First-principles data

When Ag substituting for Y in B2 MgY (Pm-3m) (1 in 16) is calculated with SevenNet-l3i5 (machine-learned potential), the substitution energy E_sub is 0.21 eV. When a mercury substitutional on gallium in Cu6GaSn (No. 187) (substituted fraction x = 1/6) is calculated with PBEsol, the substitution energy E_sub is 0.58 eV. When a molybdenum substitutional on hafnium in Al3Hf (No. 12) (substituted fraction x = 1/8) is calculated with PET-OMAD-S (machine-learned potential), the substitution energy E_sub is 1.13 eV. We ran PBEsol on an indium substitutional on mercury in CdHgTe2 (No. 160) (substituted fraction x = 1/7) (remark: doubtful: it includes the strain energy of another functional's geometry) and found that its substitution energy E_sub is 0.00 eV. We ran rev-vdW-DF2 on an antimony substitutional on tellurium (next to 3 Mo) in MoTe4W (No. 187) (substituted fraction x = 1/16) and found that its substitution energy E_sub is 1.10 eV. When an antimony substitutional on tin in Ba2O6SnZr (No. 225) (substituted fraction x = 1/4) is calculated with vdW-DF-C09 (remark: doubtful: it includes the strain energy of another functional's geometry), the substitution energy E_sub is 2.09 eV. When a bromine substitutional on tellurium (site 1 of 2) in SeTeZn2 (No. 3) (substituted fraction x = 1/6) is calculated with PBEsol, the substitution energy E_sub is 0.07 eV. We ran r2SCAN on a vanadium substitutional on titanium (site 1 of 2) in N5Ti3Zr2 (No. 166) (substituted fraction x = 1/12) and found that its substitution energy E_sub is 1.68 eV. We ran PET-MAD-S 1.6 (machine-learned potential) on W substituting for Nb in Ta3NbC4 (Pm-3m) (1 in 4) and found that its substitution energy E_sub is 1.79 eV. When a tellurium substitutional on selenium in Cu2Se4SnZn (No. 121) (substituted fraction x = 1/20) is calculated with PET-OMat-S+D3(BJ) (machine-learned potential), the substitution energy E_sub is 0.48 eV. We ran PET-OMat-S (machine-learned potential) on a nickel substitutional on platinum in Hg2Pt (No. 123) (substituted fraction x = 1/8) and found that its substitution energy E_sub is 0.49 eV. When P substituting for Te (site 3 of 3) in Mg2Zn2SeTe3 (Pm) (under +2% of biaxial strain in the (001) plane ({0001} on the underlying hexagonal axes), 1 in 12) is calculated with PET-OMat-S (machine-learned potential), the substitution energy E_sub is 1.09 eV.